Ga3 N1 O3 in P6_3/m, (10-10)-plane biaxial strain: +1.2% / PET-MAD-S 1.6 (machine-learned potential) / elastic strain energy 2.469 meV atom⁻¹ / direction-averaged in-plane stress σ_ip (positive for tension) 2.545 GPa
La1 Sb2 Sm1 Te2 in P4mm, (100)-plane biaxial strain: -1.5% / PET-OMat-S (machine-learned potential) / elastic strain energy 3.942 meV atom⁻¹ / direction-averaged in-plane stress σ_ip (positive for tension) -1.396 GPa
Cu2In2S3Se in C2, -1.5% biaxial strain in the (001) plane, other dimensions held / DFT (PBEsol) / elastic strain energy 5.431 meV atom⁻¹ / direction-averaged in-plane stress σ_ip (positive for tension) -2.611 GPa
Br6 K2 Se1 in Fm-3m, (001)-plane biaxial strain: +0.75% / SevenNet-l3i5 (machine-learned potential) / elastic strain energy 0.149 meV atom⁻¹ / direction-averaged in-plane stress σ_ip (positive for tension) 0.092 GPa
Hf1 N4 Si2 in R3m, -3% biaxial strain in (11-20), no Poisson relaxation / DFT (PBEsol) (remark: doubtful) / elastic strain energy 28.23 meV atom⁻¹
Mo1 S1 Se1, isolated sheet, in-plane ε_xx = ε_yy = -3% / Stillinger-Weber (force field) / elastic strain energy 23.90 meV atom⁻¹ / mean normal membrane stress (tension positive) -4.578 N/m
ordered In0.5Ga0.5P0.5Sb0.5 in Pmm2, (001)-plane biaxial strain: -2.4% / DFT (PBE) / elastic strain energy 8.974 meV atom⁻¹ / direction-averaged in-plane stress σ_ip (positive for tension) -2.127 GPa
C2 Si1 W1 in Cm, under uniaxial strain of +1% in the [100] direction / PET-OMAD-S (machine-learned potential) / elastic strain energy 1.006 meV atom⁻¹ / axial stress under uniaxial loading (tensile positive) 2.851 GPa
Al2 As1 In2 N3 in Cm, under uniaxial strain of -1.2% in the [010] direction / DFT-LDA / elastic strain energy 1.002 meV atom⁻¹ / axial stress under uniaxial loading (tensile positive) -1.773 GPa
ZrHfGe2Si2 in C2, -2.25% uniaxial strain along [001], other dimensions held / PET-MAD-S 1.6 (machine-learned potential) / elastic strain energy 7.307 meV atom⁻¹ / axial stress under uniaxial loading (tensile positive) -6.304 GPa
Bi6 Se5 Te1 in P3m1, (0001)-plane biaxial strain: -1% / PET-OMAD-S+D3(BJ) (machine-learned potential) / elastic strain energy 0.787 meV atom⁻¹ / direction-averaged in-plane stress σ_ip (positive for tension) -0.465 GPa
Bi1 O3 Ru1 in R3c, (0001)-plane biaxial strain: +1.6% / MACE-MPA-0 (machine-learned potential) / elastic strain energy 4.387 meV atom⁻¹ / direction-averaged in-plane stress σ_ip (positive for tension) 3.409 GPa
Co1 F8 Mg3 in Cmmm, (100)-plane biaxial strain: +2% / DFT (PBEsol) (remark: doubtful) / elastic strain energy 5.825 meV atom⁻¹
Br6 Gd1 Na3 in R3, under uniaxial strain of +1.5% in the [0001] direction / PET-OMat-S (machine-learned potential) / elastic strain energy 0.413 meV atom⁻¹ / axial stress under uniaxial loading (tensile positive) 0.271 GPa
Al1 Hf1 N3 Ti3 in P-3m1, +3.6% strain along the [0001] axis, no transverse cell relaxation / PET-OMat-S (machine-learned potential) / elastic strain energy 14.75 meV atom⁻¹ / axial stress under uniaxial loading (tensile positive) 10.59 GPa
Ba1 O3 Ta1 in Pm-3m, (001)-plane biaxial strain: -1% / PET-OMat-S (machine-learned potential) / elastic strain energy 3.341 meV atom⁻¹ / direction-averaged in-plane stress σ_ip (positive for tension) -3.878 GPa
Ge1 Hf1 O8 Sn2 in Pmmm, +1.6% biaxial strain in (100), no Poisson relaxation / DFT (PBEsol) / elastic strain energy 7.470 meV atom⁻¹ / direction-averaged in-plane stress σ_ip (positive for tension) 6.131 GPa
Cu1 Li2 Sb1 in F-43m, +2% biaxial strain in (001), no Poisson relaxation / PET-MAD-S 1.6+D3(BJ) (machine-learned potential) / elastic strain energy 4.325 meV atom⁻¹ / direction-averaged in-plane stress σ_ip (positive for tension) 2.210 GPa
Cd1 Mn1 Te2 in Pmmm, under +2.4% shear between [010] and [100] / CHGNet 0.3.0 (machine-learned potential) / elastic strain energy 0.486 meV atom⁻¹ / τ 0.246 GPa
wurtzite GaAs, under +4.5% shear between [11-20] and [1-100] / DFT (r2SCAN) / elastic strain energy 6.432 meV atom⁻¹ / τ 2.196 GPa
ordered Sn0.25Si0.75O2 in C2/m, under uniaxial strain of +2% in the [010] direction / PET-OMat-S (machine-learned potential) / elastic strain energy 4.895 meV atom⁻¹ / axial stress under uniaxial loading (tensile positive) 8.612 GPa
Nb1 O6 Sc1 Sr2 in Amm2, (010)-plane biaxial strain: +3% / MACE-MPA-0 (machine-learned potential) / elastic strain energy 17.61 meV atom⁻¹ / direction-averaged in-plane stress σ_ip (positive for tension) 6.296 GPa
C5 Hf8 in R-3m, (0001)-plane biaxial strain: +1% / SevenNet-0 (machine-learned potential) / elastic strain energy 2.870 meV atom⁻¹ / direction-averaged in-plane stress σ_ip (positive for tension) 2.974 GPa
ordered In0.75Al0.25Sb in Cm, (010)-plane biaxial strain: +1% / DFT (r2SCAN) / elastic strain energy 1.937 meV atom⁻¹ / direction-averaged in-plane stress σ_ip (positive for tension) 0.905 GPa